According to PBEsol, FeCo2Ni5 (space group P2/m) has a ΔE_mix vs. P2/m Co3Ni5 and P2/m Fe3Ni5 of -1.727 meV/atom, a Poisson's ratio from the Hill-averaged bulk and shear moduli of 0.290, a speed of sound (longitudinal, polycrystalline) of 6.404 km/s, a transverse sound velocity vt of the polycrystalline aggregate of 3.480 km/s and an elastic Debye temperature θD of 528.1 K.